First-principles data

Sc8P3Te4Se (R-3m) by r2SCAN => density of states at the Fermi level 0.42 per eV per atom
La1 Mg11 (I4<sub>1</sub>/amd) by r2SCAN => density of states at the Fermi level 0.38 per eV per atom
Ag3 Mg1 Sc2 (P-3m1) by r2SCAN => density of states at the Fermi level 0.63 per eV per atom
Hf1 Mg1 Sc6 (P4/mmm) by r2SCAN => density of states at the Fermi level 1.01 per eV per atom
NbFe4Pd (F-43m) by r2SCAN => density of states at the Fermi level 0.41 per eV per atom
B12 La1 Y1 (Fm-3m) by r2SCAN => density of states at the Fermi level 0.12 per eV per atom
Eu3 Pt2 (R-3) by r2SCAN => density of states at the Fermi level 0.69 per eV per atom
MgPdAl (Pnma) by r2SCAN => density of states at the Fermi level 0.32 per eV per atom